First-principles data

## PtCu3 (I4/mmm), (100) surface, 7.4 Å film
r2SCAN meta-GGA results
avg. NN distance rNN: 2.547 Å
geometric slab thickness excluding atomic radii: 5.508 Å
shortest nearest-neighbor distance: 2.544 Å

## Cr4Ru, (100)-oriented slab, thickness ≈ 10 Å, indexed as {210} in the underlying cubic cell, Mn substituted for the outermost Cr
DFT (PBEsol) results
remark: doubtful
avg. NN distance rNN: 2.409 Å
vertical distance between the top and bottom atoms: 8.707 Å
first-neighbor distance from a substitutional site to the film's host atoms: 2.399 Å